Calculated properties

Formula; Space group; Functional; Result
AgBr5CsNp; C2/c; r²SCAN+U; "average atomic basin volume of cesium from Bader analysis 41.2 Å³; average atomic basin volume of silver from Bader analysis 25.5 Å³; average atomic basin volume of neptunium from Bader analysis 22.3 Å³; average atomic basin volume of bromine from Bader analysis 42.7 Å³"
Zn2Al7; P-31m; r2SCAN meta-GGA; "average atomic basin volume of zinc from Bader analysis 16.8 Å³; average atomic basin volume of aluminum from Bader analysis 15.4 Å³"
LiAgPbBr4; Imma; r²SCAN+rVV10; "average atomic basin volume of lithium from Bader analysis 4.0 Å³; average atomic basin volume of silver from Bader analysis 25.4 Å³; average atomic basin volume of lead from Bader analysis 24.8 Å³; average atomic basin volume of bromine from Bader analysis 37.4 Å³"
Au3InGaSb; P21/m; r2SCAN meta-GGA; "average atomic basin volume of gold from Bader analysis 22.7 Å³; average atomic basin volume of indium from Bader analysis 18.8 Å³; average atomic basin volume of gallium from Bader analysis 14.2 Å³; average atomic basin volume of antimony from Bader analysis 22.6 Å³"
KSmP2S7; P21/c; r2SCAN meta-GGA; "average atomic basin volume of potassium from Bader analysis 22.8 Å³; average atomic basin volume of samarium from Bader analysis 17.8 Å³; average atomic basin volume of phosphorus from Bader analysis 10.0 Å³; average atomic basin volume of sulfur from Bader analysis 30.3 Å³"
Au6Li5Mg; P2/m; r2SCAN meta-GGA; "average atomic basin volume of lithium from Bader analysis 3.2 Å³; average atomic basin volume of magnesium from Bader analysis 5.5 Å³; average atomic basin volume of gold from Bader analysis 27.0 Å³"
CuINiO6; P4_2nm; r2SCAN meta-GGA; "average atomic basin volume of copper from Bader analysis 7.7 Å³; average atomic basin volume of nickel from Bader analysis 7.9 Å³; average atomic basin volume of iodine from Bader analysis 8.9 Å³; average atomic basin volume of oxygen from Bader analysis 11.4 Å³"
AlPt3Zn2; P-3m1; r2SCAN meta-GGA; "average atomic basin volume of platinum from Bader analysis 20.2 Å³; average atomic basin volume of zinc from Bader analysis 10.0 Å³; average atomic basin volume of aluminum from Bader analysis 4.9 Å³"
As3Sn; Pmm2; r2SCAN meta-GGA; "average atomic basin volume of tin from Bader analysis 22.3 Å³; average atomic basin volume of arsenic from Bader analysis 23.6 Å³"
Hf3MgZn4; Pmmm; r2SCAN meta-GGA; "average atomic basin volume of magnesium from Bader analysis 6.1 Å³; average atomic basin volume of hafnium from Bader analysis 17.0 Å³; average atomic basin volume of zinc from Bader analysis 20.8 Å³"
NaPu4Cl10; I4/m; r²SCAN+U; "average atomic basin volume of sodium from Bader analysis 10.0 Å³; average atomic basin volume of plutonium from Bader analysis 22.8 Å³; average atomic basin volume of chlorine from Bader analysis 29.7 Å³"
Au5Ca6Ga; Immm; r2SCAN meta-GGA; "average atomic basin volume of calcium from Bader analysis 13.9 Å³; average atomic basin volume of gold from Bader analysis 33.7 Å³; average atomic basin volume of gallium from Bader analysis 31.1 Å³"